DFT results

WC run on SrV3O7 in Pmmn, orthorhombic, point defect Fe(V) (10-fold site), doped with 16.7% iron (remark: doubtful: the moment doesn't fit the electron count, so bands are partly filled on this k-mesh) finished: net spin magnetisation per cell = 8.564 μB, highest spin moment of any atom = 3.643 μB
vdW-DF-C09 run on ordered Mg0.125Zn0.875O in I-42m, tetragonal, point defect N(O) (next to 4 Zn), on 1 of 16 sublattice sites (remark: doubtful) finished: net spin magnetisation per cell = 0.333 μB, highest spin moment of any atom = 0.150 μB
PBEsol run on 2H-ScCuO2 in P6_3/mmc, hexagonal, point defect Re(Sc), doped with 25% rhenium finished: net spin magnetisation per cell = 2 μB, highest spin moment of any atom = 1.642 μB
PBEsol run on Zr2Co12Si7 in P-6, hexagonal, point defect Ga(Si) (site 1 of 3), on 1 of 14 sublattice sites (remark: doubtful: the moment doesn't fit the electron count, so bands are partly filled on this k-mesh) finished: net spin magnetisation per cell = 1.137 μB, highest spin moment of any atom = 0.087 μB
PBEsol run on In2GaAl4As7 in R3m, neutral In vacancy (site 1 of 2), 42-atom cell (remark: doubtful: it relaxed to a cell whose proportions differ from the given one's by over 8%) finished: net spin magnetisation per cell = 0.755 μB, highest spin moment of any atom = 0.147 μB
PBEsol run on LiTlPb2O6 in R3, rhombohedral, point defect Sc(Pb) (site 2 of 2), on 1 of 8 sublattice sites finished: net spin magnetisation per cell = 1 μB, highest spin moment of any atom = 0.119 μB
r²SCAN+rVV10 run on Zn3Si3WO12 in R3, B substituting for Si, 1 in 6 finished: net spin magnetisation per cell = 1 μB, highest spin moment of any atom = 0.528 μB
r2SCAN run on Sr2ZrSnO6 in P21/c, Bi substituting for Sn, 1 in 4 (remark: doubtful: the moment doesn't fit the electron count, so bands are partly filled on this k-mesh) finished: net spin magnetisation per cell = 0.778 μB, highest spin moment of any atom = 0.137 μB
PBEsol run on BaVF6 in R-3m, In substituting for V, 25% In finished: net spin magnetisation per cell = 2 μB, highest spin moment of any atom = 0.558 μB
N12 run on La2CrGa6 in Fm-3m, cubic, point defect Cr(i)[0], 36-atom simulation cell (remark: not the ground state; doubtful) finished: net spin magnetisation per cell = 4.462 μB
BEEF-vdW run on tetragonal SrHfO3 in I4/mcm, Na substituting for Sr, 1 in 6 finished: net spin magnetisation per cell = 0.983 μB, highest spin moment of any atom = 0.077 μB
LDA run on TaNbO5 in C2, monoclinic, point defect N(O) (site 2 of 6), doped with 10% nitrogen finished: net spin magnetisation per cell = 1 μB, highest spin moment of any atom = 0.252 μB
SCAN run on MnFeSi in P3m1, trigonal, point defect Mn(Fe)[0] (next to 2 Mn and 6 Si), 36-atom simulation cell (remark: not the ground state; doubtful: the run may have ended in a false, metastable or unconverged electronic or spin state) finished: net spin magnetisation per cell = 15 μB, highest spin moment of any atom = 2.598 μB
r2SCAN run on Cr2TiO4 in Fddd, orthorhombic, point defect V(Cr)[0], 28-atom simulation cell finished: net spin magnetisation per cell = 2 μB, highest spin moment of any atom = 3.114 μB
r2SCAN run on Ti2Ta2Co in I4/mmm, tetragonal, point defect Ti(Ta)[0], 25-atom simulation cell (remark: doubtful) finished: net spin magnetisation per cell = 0.838 μB
TM run on Ga7P3As3Sb in Cm, monoclinic, point defect V(Ga)[0] (site 6 of 7), 42-atom simulation cell (remark: doubtful) finished: net spin magnetisation per cell = 0.250 μB, highest spin moment of any atom = 0.058 μB
BEEF-vdW run on Mn2SnS6 in C2/m, monoclinic, point defect V(S)[0] (next to 3 Mn), 27-atom simulation cell (remark: doubtful: the moment doesn't fit the electron count, so bands are partly filled on this k-mesh) finished: net spin magnetisation per cell = 19.78 μB, highest spin moment of any atom = 3.449 μB
optB88-vdW run on MgB2F8 in C2/m, monoclinic, point defect V(B)[0], 33-atom simulation cell finished: net spin magnetisation per cell = 1 μB, highest spin moment of any atom = 0.502 μB
r2SCAN run on Ag3SbF12 in P-1, triclinic, point defect V(F)[0] (site 2 of 6), 32-atom simulation cell (remark: doubtful) finished: net spin magnetisation per cell = 1 μB
PBEsol run on Y3Sc4N7 in Imm2, orthorhombic, point defect Si(N) (site 3 of 7), on 1 of 14 sublattice sites (remark: doubtful) finished: net spin magnetisation per cell = 0.146 μB, highest spin moment of any atom = 0.040 μB
mTASK run on Tl2CdMnF6 in Fm-3m, cubic, point defect Mn(Tl)[0], 30-atom simulation cell finished: net spin magnetisation per cell = 18.99 μB, highest spin moment of any atom = 4.734 μB
PBEsol run on ordered KTa0.75Nb0.25O3 in Im-3m, cubic, point defect V(O)[0] (next to 2 Ta), 40-atom simulation cell (remark: doubtful: the moment doesn't fit the electron count, so bands are partly filled on this k-mesh) finished: net spin magnetisation per cell = 1.078 μB, highest spin moment of any atom = 0.071 μB
PBEsol+D3 run on In3GaAl3N7 in Cm, monoclinic, point defect N(i)[0], 42-atom simulation cell finished: net spin magnetisation per cell = 1.001 μB, highest spin moment of any atom = 0.148 μB
r2SCAN run on sphalerite-type CdTe, point defect Nb(Cd), doped with 25% niobium finished: net spin magnetisation per cell = 2.969 μB, highest spin moment of any atom = 2.000 μB
LDA run on Sr3GeO5 in P-43m, cubic, point defect Al(Ge), on 1 of 4 sublattice sites finished: net spin magnetisation per cell = 1 μB, highest spin moment of any atom = 0.177 μB
HSE06 run on A-site-ordered perovskite SrFe4Cu3O12, point defect Ag(Cu), on 1 of 6 sublattice sites (remark: doubtful) finished: net spin magnetisation per cell = 27.99 μB, highest spin moment of any atom = 3.768 μB
r2SCAN run on Fe3GaGe2 in P6/mmm, neutral B interstitial, 36-atom cell (remark: doubtful) finished: net spin magnetisation per cell = 37.74 μB
r2SCAN run on Sr2CaWN4 in Pmn21, neutral N vacancy (site 1 of 3), 32-atom cell finished: net spin magnetisation per cell = 1 μB
LDA run on NaIBr3 in P-1, triclinic, point defect S(Br) (3-fold site), on 1 of 18 sublattice sites finished: net spin magnetisation per cell = 1.001 μB, highest spin moment of any atom = 0.306 μB
SOGGA11 run on Cu3V2O8 in P2_1/c, monoclinic, point defect Si(V), on 1 of 4 sublattice sites (remark: not the ground state; doubtful: the moment doesn't fit the electron count, so bands are partly filled on this k-mesh) finished: net spin magnetisation per cell = 3.832 μB, highest spin moment of any atom = 0.556 μB
HLE16 run on BaAl2Ti2O8 in P-3, Ge substituting for Al, 1 in 4 finished: net spin magnetisation per cell = 1.001 μB, highest spin moment of any atom = 0.938 μB
GAM run on NiB2SiO6 in R-3, Bi substituting for Ni, 1 in 7 finished: net spin magnetisation per cell = 11 μB, highest spin moment of any atom = 1.521 μB